When the (0 1 0) InAlTe3 surface in P2_1/c (12.2 Å film) is calculated with PBEsol, the ionization potential is 5.4 eV. We ran r2SCAN on the (0 1 0) Hf2Mo3Si4 surface in P2_1/c (6.7 Å film) and found that its calculated band gap is 0.0 eV. We ran r2SCAN on the (010) surface of NiAs-type IrSn in P63/mmc (10.3 Å film) and found that its calculated band gap is 0.0 eV. When a neutral vacant Se site (4-fold site) in CsCu4Se3 in P4/mmm (32-atom cell) is calculated with SOGGA, the density of states within about 0.4 eV of the Fermi level is 0.397 states/eV per atom. When the (110) surface of RhCu4Al5 in P4/m (9.3 Å film) is calculated with HSE06, the calculated band gap is 0.0 eV. We ran HISS on YPSe4 in P-1 and found that its calculated band gap is 2.3 eV. We ran SCAN+rVV10 on a neutral Al-on-Cr antisite in AgCr4AlS8 in F-43m (28-atom cell, from the pure elements) (remark: not the ground state; doubtful: it includes the strain energy of another functional's geometry) and found that its formation energy is -0.5 eV. We ran r²SCAN+D3(BJ)+SOC on ZrTaW2C4 in P21/m (remark: doubtful: it includes the strain energy of another functional's geometry) and found that its formation energy is -0.4 eV/atom. We ran PBEsol+DMFT on Ru2ZnAl3 in P4/mmm and found that its largest lasting moment of a d shell in the paramagnet is 0.060 μB, its largest instantaneous moment of a d shell is 1.358 μB and its mass enhancement of the quasiparticles is 1.069. When a Cd atom occupying a Sc lattice site in Sc2In2GaN5 in Immm (1 in 6) is calculated with HSE06 (remark: doubtful: it includes the strain energy of another functional's geometry), the substitution energy is 7.0 eV. When a Cl atom occupying a N lattice site in copper(I) tetracyanoborate in P-43m (1 in 16) is calculated with PBEsol, the net spin moment of the cell is 2 μB and the largest spin moment on one atom is 0.798 μB. We ran GAM on the (001) surface of LaZn2In in Pmma (15.3 Å film) (remark: doubtful: it includes the strain energy of another functional's geometry) and found that its surface energy is 0.6 J/m2.